{"compound": "tetragonal La2Ga2Sn", "space_group": "P4/mbm, #127", "method": "r²SCAN+SOC", "density of states within about 0.4 eV of the Fermi level [states/eV per atom]": 0.525}
{"compound": "tetragonal Ba2ScPd4Sb3", "space_group": "P-4m2, #115", "system": "Bi-for-Sb substitution (Bi(Sb)) (5-fold site), 16.7% Bi-doped", "method": "r²SCAN+SOC", "density of states within about 0.4 eV of the Fermi level [states/eV per atom]": 0.536}